First-principles data

Compound	Symmetry	Theory	Remark	Result
II-Nb2Ni4O9	-	r2SCAN+U	the crystal is unstable	reaction energy for O2 evolution 4.81 eV per molecule
orthorhombic O14RhRu3Tl4	Pmma, No. 51	r²SCAN	-	reaction energy for O2 evolution 2.04 eV per molecule; first-step weight loss due to O2 release 1.2 %
triclinic O17Sn4W4	P1, No. 1	r2SCAN+U	the crystal is unstable	reaction energy for O2 evolution 2.65 eV per molecule
rhombohedral Ba2NbNiO6	R-3m, No. 166	r2SCAN+U	the crystal is unstable	reaction energy for O2 evolution -0.04 eV per molecule